DFT results

NaLaS2 (R-3m) by r2SCAN => volume per atom 25.6 A^3/atom
orthorhombic SrInZn2Ga (Imm2) by SOGGA11 => density of states N(E) averaged over approximately EF ± 0.2 eV 0.367 states/eV per atom
RuAl (P213), on the lattice of PtAl by r2SCAN => λ 0.544, electronic MFP λe (T = 300 K) 2.376 nm
half-Heusler ZrIrSb, biaxially strained by -3.6% in the (001) plane, cell otherwise fixed by r2SCAN => average nearest-neighbor distance 2.676 angstrom, shortest bond length from Sb to its first coordination sphere 2.676 angstrom, maximum first-shell bond length around antimony 2.676 angstrom
monoclinic ZrWSn2Se6S2 (C2/m) by PET-MAD-S 1.6 (machine-learned potential) => volume per atom 25.8 A^3/atom
kesterite copper zinc tin selenide (I-4), -2% equibiaxial strain in (001) by r2SCAN => strain perpendicular to the (001) plane 2.432 %
antiperovskite Ca3SnO (Pm-3m), uniaxially strained by -3% along [111] by rev-vdW-DF2 => energy relative to the unstrained structure 7.915 meV per atom, uniaxial stress (tension positive) -3.826 GPa
orthorhombic V4FeMo3 (Fmmm) by PBEsol (remark: without LO-TO splitting) => highest-frequency Γ mode without LO–TO splitting 320 1/cm
B3Al2P4As (R3m) by r2SCAN => ρ 3.076 g/cc, average nearest-neighbor distance 2.091 angstrom, a-axis length 3.479 angstrom, c 44.06 angstrom, average of the 4 shortest interatomic distances from the B site 2.076 angstrom
GaAl3As4 (P2/m) by SCAN+rVV10 => volume per atom 18.2 A^3/atom
tetragonal SnTiGe2Te2 (P4mm), uniaxially strained by +2.4% along [001] by PBEsol (remark: without LO-TO splitting) => highest-frequency Γ mode without LO–TO splitting 209 1/cm
rhombohedral In2GeS (R-3m) by r2SCAN => ρ 6.166 g/cc, average nearest-neighbor distance 2.821 angstrom, a-axis length 3.910 angstrom, c 20.40 angstrom, average of the 6 shortest interatomic distances from the Ge site 2.815 angstrom